Computed values

* CaYCuAs₂(112̄1) slab (space group P6₃mc): DFT-r2SCAN surface energy 1.1 J/m2
* Ba₃Ag₃Zn(201̄) slab (space group C2/m): DFT-r2SCAN surface energy 0.4 J/m2
* xenotime TmPO₄(100) slab: r²SCAN+rVV10 surface energy 1.0 J/m2
* TiW₈(310) slab (space group I4/mmm): DFT-r2SCAN surface energy 4.0 J/m2
* orthorhombic inverse perovskite Sr₃SiO(100) slab: DFT-r2SCAN surface energy 0.6 J/m2
* Zr₄GaC₂(023) slab (space group Cmcm): DFT-r2SCAN surface energy 2.0 J/m2
* LiAg3O4 (space group P-1), (111) surface: DFT-r2SCAN surface energy 0.7 J/m2
* Ca₂Pd₂Bi(130) slab (space group Fdd2): DFT-r2SCAN surface energy 0.7 J/m2
* Sr₅Ti₅O₁₃(010) slab (space group P1̄): DFT-r2SCAN surface energy 1.1 J/m2
* Li₃Mg₈Ag(221̄) slab (space group C2/m): DFT-r2SCAN surface energy 0.8 J/m2
* LiAsF₆·3H₂O(112̄2) slab (space group P6₃mc): r²SCAN+rVV10 surface energy 0.2 J/m2
* orthorhombic Fe₃B(111) slab: DFT-r2SCAN surface energy 2.6 J/m2
* Zr2CuSi4 (space group Cmcm), (010) surface: r²SCAN+rVV10 surface energy 2.0 J/m2
* DyPdZn(202̄1) slab (space group P6̄2m): DFT-r2SCAN surface energy 1.2 J/m2
* HfIn (space group R-3m), (02-21) surface: DFT-r2SCAN surface energy 1.2 J/m2
* Gd₆RuBi₂(213̄0) slab (space group P6̄2m): DFT-r2SCAN surface energy 0.9 J/m2
* Li₂EuGeS₄(001) slab (space group I4̄2m): DFT-r2SCAN surface energy 0.6 J/m2
* CdSiN₂(110) slab (space group Pna2₁): r²SCAN+rVV10 surface energy 2.0 J/m2
* Zn4Te3Se (space group P-43m), (331) surface: DFT-r2SCAN surface energy 0.4 J/m2
* Ti₄MoRe₅(102) slab (space group P4/mmm): DFT-r2SCAN surface energy 3.3 J/m2
* hcp Co(0001) slab: DFT-r2SCAN surface energy 2.2 J/m2; vs measured: Co (β (HCP), P63/mmc): mean surface energy 2.1 J/m²
* Sr(SH)I(0001) slab (space group P6₃mc): r²SCAN+rVV10 surface energy 0.3 J/m2
* Zr₈O₃N(101̄) slab (space group P2/m): DFT-r2SCAN surface energy 2.0 J/m2
* RuAl3 (space group P42/mnm), (100) surface: DFT-r2SCAN surface energy 1.8 J/m2